First-principles data

1. wurtzite gallium(III) nitride, Cd–P defect pair (Cd_{Ga}–P_{N}), charge 0, spin 1/2, about Cs symmetry, nucleus: P with 3 Ga at 2.22 to 2.23 Å and 1 Cd at 2.42 Å, part of the defect and with the most spin: hybrid DFT (HSE06) site spin magnetisation (Voronoi-cell integration) 0.496 electrons, net s-electron spin within the atom's projector augmented-wave sphere 0.011 electrons, p-projected spin magnetization within the atom's PAW sphere 0.300 electrons
2. monoclinic HfO2 in P21/c, La on Hf's site next to La on Hf's site, charge -1, spin 1/2, about C1 symmetry, nucleus: Hf with 7 O at 2.06 to 2.20 Å, 2.16 Å from the atom with the most spin: DD-PBE0 on HSE06 geometries (remark: this charge is never the stable one) site spin magnetisation (Voronoi-cell integration) -0.015 electrons
3. silicon-I, Pt–S defect pair (Pt_{Si}–S_{Si}), charge 0, spin 1, about C3v symmetry, nucleus: Si with 4 Si at 2.36 Å, 3.8 Å from the atom with the most spin, mean of 6 alike: r²SCAN on HSE06 geometries (remark: the ground state is unsure; sensitive to the k-mesh) site spin magnetisation (Voronoi-cell integration) 0.045 electrons
4. 4H-silicon carbide, Si–Si defect pair (Si_{C}–Si_{C}), 4H polytype, charge +1, spin 1/2, on the hexagonal site of C and the hexagonal site of C, about Cs symmetry, nucleus: Si with 4 C at 1.85 to 1.90 Å, 3.72 Å from the atom with the most spin, mean of 2 alike: r²SCAN on HSE06 geometries site spin magnetisation (Voronoi-cell integration) 0.005 electrons
5. cubic gallium(III) arsenide, Au substituting for Ga, charge 0, spin 1, about C3v symmetry, nucleus: Ga with 4 As at 2.43 to 2.46 Å, 3.97 Å from the atom with the most spin, mean of 3 alike: PBEsol on HSE06 geometries (remark: the ground state is unsure; sensitive to the k-mesh) site spin magnetisation (Voronoi-cell integration) 0.013 electrons
6. monoclinic zirconium dioxide, Ti substituting for Zr, charge -1, spin 1/2, about C1 symmetry, nucleus: Zr with 7 O at 2.06 to 2.29 Å, 3.43 Å from the atom with the most spin: hybrid DFT (HSE06) site spin magnetisation (Voronoi-cell integration) 0.003 electrons, net s-electron spin within the atom's projector augmented-wave sphere 0.001 electrons, integrated d spin density inside the atomic PAW sphere 0.002 electrons